First-principles data

With r²SCAN, we obtain for Pd<sub>6</sub>C (palladium carbide) in #15 a ΔH<sub>f</sub> of 0.04 eV/atom. With r²SCAN, we obtain for Th<sub>4</sub>As<sub>3</sub>S in #13 a ΔH<sub>f</sub> of -1.71 eV/atom. Calculations on SmCo4B in P6/mmm with r²SCAN yield a ΔH<sub>f</sub> of -0.18 eV/atom. Calculations on Ni2SiTe2 in P63/mmc with r2SCAN+rVV10 yield a ΔH<sub>f</sub> of -0.27 eV/atom. With B3LYP, we obtain for Cu<sub>8</sub>Al<sub>7</sub>BO<sub>16</sub> in #166 a ΔH<sub>f</sub> of -2.18 eV/atom. With HSEsol, we obtain for Cd8Zn7BeTe12Se4 in P1 a ΔH<sub>f</sub> of -0.60 eV/atom. Calculations on the Gd-Mg-Pd compound GdMgPd in #189 with r²SCAN yield a ΔH<sub>f</sub> of -0.65 eV/atom. Calculations on Ba<sub>2</sub>PdO<sub>3</sub> (barium palladium oxide) in #71 with r²SCAN yield a ΔH<sub>f</sub> of -2.20 eV/atom.